Computed values

Within AM05, ZrTi2Ru3 (P4/mmm) is found to have a N(E) within ~0.2 eV of E<sub>F</sub> of 0.274 states/eV per atom.
LaPtSi (I4<sub>1</sub>md) was studied in GGA-PBEsol, where its cell volume per atom equals 21.6 Å³/atom.
InZn<sub>2</sub>Sn (Fm-3m) was studied in LAK, where its N(E) within ~0.2 eV of E<sub>F</sub> equals 0.424 states/eV per atom.
Within r²SCAN, Rb<sub>4</sub>IBr<sub>3</sub>F<sub>4</sub> (Amm2) is found to have a directionally averaged hole effective mass (harmonic mean) of 1.799 m_e, a highest Γ-point phonon frequency of the simulation cell of 280.8 cm^-1 and an E<sub>mix</sub> (ref. RbBrF and RbIF, both I4/mmm) of -5.378 meV/atom.
Within GGA-PBEsol, Al<sub>5</sub>PSb<sub>4</sub> (I-4) (+2.4% biaxial strain in the (001) plane) is found to have a cell volume per atom of 27.9 Å³/atom.
Within GGA-PBEsol, AuInTe<sub>2</sub> (P-4m2) is found to have a formation energy of -0.17 eV/atom.
Within r²SCAN, Al<sub>4</sub>P<sub>3</sub>As (R3m) (at 8 GPa) is found to have a cell volume per atom of 19.5 Å³/atom.
Within r²SCAN, VPb<sub>2</sub>Br<sub>6</sub> (C2/m) (on the lattice of VPb2I6) is found to have a net spin moment of 0.33 μB per atom.
Within HISS, VFeSb (P6<sub>3</sub>/mmc) (+3% uniaxial strain along [1-100]) (remark: doubtful) is found to have a spin polarisation of the electronic states near the Fermi level of 13.75 % and a maximum site-projected spin moment of 2.520 μ_B.
Within r²SCAN, BaNi<sub>2</sub>Cd (R-3m) is found to have a lowest optical-branch frequency at the BZ center (negative for an imaginary mode) of 47.69 cm^-1.
Within PET-OMat-S (machine-learned potential), Co<sub>3</sub>Ga<sub>2</sub>B<sub>2</sub> (Cmmm) is found to have a K<sub>0</sub> of 175 GPa.
Within r²SCAN, ZnGa<sub>2</sub>Se<sub>4</sub> (P-42m) is found to have a lowest optical-branch frequency at the BZ center (negative for an imaginary mode) of 77.40 cm^-1.
AlNb<sub>2</sub>W<sub>3</sub> (P4/mmm) was studied in r²SCAN, where its cell volume per atom equals 16.4 Å³/atom.
RbLi7O4 (P-43m, No. 215) was studied in LDA, where its directionally averaged hole effective mass (harmonic mean) equals 2.277 m_e.
Within rVV10, RbTaSBr<sub>4</sub> (C2) is found to have a lowest optical-branch frequency at the BZ center (negative for an imaginary mode) of 42.64 cm^-1.
Within HSE12, CdGaSbSe (R3m) is found to have a calculated energy gap of 1.27 eV.